{"compound": "Nb2CP MAX phase", "method": "MACE-MPA-0 (machine-learned potential)", "mean atomic volume [Å³/atom]": 14}
{"compound": "CdHg3BeSTe4", "space_group": "#6", "method": "PET-OMAD-S (machine-learned potential)", "mean atomic volume [Å³/atom]": 30}
{"compound": "Al6AsP5", "space_group": "#146", "method": "DFT-PBEsol", "mean atomic volume [Å³/atom]": 21}
{"compound": "Ti2Ru4Ni2Al3Si", "space_group": "I4mm", "method": "PET-OMat-S (machine-learned potential)", "mean atomic volume [Å³/atom]": 13}
{"compound": "MgCd2Se3", "space_group": "P-3m1", "method": "DFT-HSE06", "mean atomic volume [Å³/atom]": 22}
{"compound": "CsPbSb", "space_group": "#36", "method": "DFT-HSE06", "mean atomic volume [Å³/atom]": 44}
{"compound": "AgGe2As3", "space_group": "#9", "method": "MACE-MPA-0 (machine-learned potential)", "mean atomic volume [Å³/atom]": 25}
{"compound": "V5Al", "space_group": "#65", "method": "vdW-DF2", "mean atomic volume [Å³/atom]": 14}
{"compound": "Ba4Si2Te7S", "space_group": "#6", "method": "DFT-r2SCAN", "mean atomic volume [Å³/atom]": 38}
{"compound": "KNi2TeSe", "space_group": "Cmcm", "method": "DFT-HSE06", "mean atomic volume [Å³/atom]": 22}
{"compound": "Rh2ZnIn5", "space_group": "#84", "method": "DFT-r2SCAN", "mean atomic volume [Å³/atom]": 21}
{"compound": "La6AgAu3", "space_group": "#38", "method": "r2SCAN+D3(BJ)-ATM", "mean atomic volume [Å³/atom]": 28}
{"compound": "Zr4TiMn7V4", "space_group": "#107", "method": "MACE-MPA-0 (machine-learned potential)", "mean atomic volume [Å³/atom]": 14}
{"compound": "LaRuSbO6", "space_group": "#149", "method": "DFT-HSE06", "mean atomic volume [Å³/atom]": 14}
{"compound": "Cs2Ga2AsPO", "space_group": "#8", "method": "WC", "mean atomic volume [Å³/atom]": 25}
{"compound": "PdAuCuSn2", "space_group": "#156", "method": "DFT-r2SCAN", "mean atomic volume [Å³/atom]": 19}
{"compound": "CsKSnF6", "space_group": "#156", "method": "DFT-PBEsol", "mean atomic volume [Å³/atom]": 18}
{"compound": "Ta2MoWS8", "space_group": "Pmm2", "method": "rVV10", "mean atomic volume [Å³/atom]": 19}
{"compound": "SrPd2SnP", "space_group": "#42", "method": "DFT-r2SCAN", "mean atomic volume [Å³/atom]": 21}
{"compound": "Sr2SnSb2", "space_group": "#127", "method": "PET-OMAD-S (machine-learned potential)", "mean atomic volume [Å³/atom]": 31}
{"compound": "La2AsSb", "space_group": "#123", "method": "DFT-PBEsol", "mean atomic volume [Å³/atom]": 31}
{"compound": "Ti3Pb", "space_group": "Cmcm", "method": "PET-MAD-S 1.6 (machine-learned potential)", "mean atomic volume [Å³/atom]": 19}
{"compound": "Ta4TiPt3", "space_group": "#65", "method": "DFT-r2SCAN", "mean atomic volume [Å³/atom]": 17}
{"compound": "HfTi2In", "space_group": "#123", "method": "BEEF-vdW", "mean atomic volume [Å³/atom]": 19}